Calculated properties

Ba3PbW2O6F8 (space group P1), on the lattice of Ba3CaW2O6F8 by r2SCAN meta-GGA → average nearest-neighbor distance 2.145 angstrom, mean distance between the lead site and the 8 closest atoms 2.639 angstrom
NbSSe (space group P3m1), on the lattice of MoSSe by r²SCAN+D3(BJ) → average nearest-neighbor distance 2.494 angstrom, mean distance between the niobium site and the 6 closest atoms 2.501 angstrom
ordered Sr₀.₂₅Ba₀.₇₅Au (space group P3m1), on the lattice of SrCa3Au4 by r2SCAN meta-GGA → average nearest-neighbor distance 2.995 angstrom, average distance from the Ba site to the atoms in its nearest-neighbour shell 3.511 angstrom
C₁₄H₁₂N₂O₄ (space group P-1), +1.6% biaxial strain in the (001) plane, other dimensions held by HSE06+D3 → average nearest-neighbor distance 1.130 angstrom, min. O–1NN distance 1.038 angstrom, longest O bond length in the first coordination shell 1.224 angstrom